DFT results

formula & system & functional & remark & calculated average in-gap impurity band energy relative to the VBM [eV] & calculated energy of the in-gap impurity band bottom with respect to the valence band edge [eV] & calculated upper edge of the in-gap impurity band relative to the VBM [eV] & electron filling of the in-gap dopant band [%] & proportion of the impurity-induced gap states residing on oxygen [%] & percentage of the dopant-induced band in the gap residing on the atoms next to oxygen [%] \\
\hline
F-43m GaSb with [O_Sb] = 1.1×10²¹ cm⁻³ (6.25% of Sb sites) & neutral-dopant supercell, cell held at the pristine r2SCAN+rVV10 lattice, point symmetry 3m at the site, spin-orbit coupling omitted & r²SCAN & not checked against measurements; another form is close in energy, and other methods may prefer it; its carriers are neither clearly free nor bound & 0.55 & 0.01 & 0.80 & 50 & 5 & 28 \\